Compound, Space group, System, Functional, Result
(11-20) Al2PAs surface, R-3m, d_slab = 12.7 Å, PBE, density of states within about 0.2 eV of the Fermi level 0.339 states/eV per atom
ZnGeN2, P21/c, "(010) surface, 6.4 Å film", HSE06@PBE, electron affinity 3.9 eV